crystal  space group  case  theory  computed band gap [eV]
In3GaSe4  Pm  -  HSE06@PBE  1.06
Bi2SSc2Se4Te  C2/m  -  LDA (VWN)  0.77
Te4V  P4/mcc  (100) surface, 12.7-Å-thick slab  HISS+SOC  0.00
TiV2  -  (10-10) film, about 13 Å thick, with Zn for the outermost V  DFT-HSE06  0.00
Mo4Rh5Zn  P4/mmm  (101) surface, 8.1-Å-thick slab  DFT-PBEsol  0.00
Br5Na2Tl3  -  (100) film, around 13 Å in thickness, indices relative to the ordered structure's axes  DFT-HSE06  3.37
La6GaSb2  -  (10-10) film, about 15 Å thick (on the ordered crystal's own axes), with Lu for the outermost La  HISS  0.00
Sr8Te3SeH8  C2/m  -  SCAN  2.09
Rb2TiBr4I2  C2/m  (010) surface, 15.0 Å film  MS0  1.83
Ni5CuAl4  P4/mmm  (110) surface, 4.1 Å film  DFT-HSE06  0.00
CsHg2GaSe4  I222  (001) surface, 13.7 Å film  DFT-PBEsol  1.48
AlGa3SeTe5  Cm  (010) surface, 8.3-Å-thick slab  DFT-r2SCAN  1.63